DFT results

| Formula | System | Method | Remark | Quadrupole coupling C_Q of ¹⁷O [MHz] |
|---|---|---|---|---|
| low-density non-crystalline InGaZnO<sub>4</sub> (mass density 4.75 g/cm³) | O atom (bonded to 1 In and 2 Ga at 1.84 to 2.11 Å), defect-free quenched configuration #2 | r2SCAN with semicore states | such values missed their lab check; a learned potential made the glass | 4.86 |